| compound | symmetry | system | theory | remark | solute-vacancy binding energy (positive if they attract) [eV] |
|---|---|---|---|---|---|
| TiSi | Pnma | Ag migration by the vacancy mechanism, on Si's site, paired with a vacancy of Si, axes b < c < a | DFT (r2SCAN) | not checked against measurements | 0.04 |
| PtAl2 | Fm-3m | Mo migration by the vacancy mechanism, on Al's site, paired with a vacancy of Al | RPBE on r2SCAN geometries | not checked against measurements | 0.22 |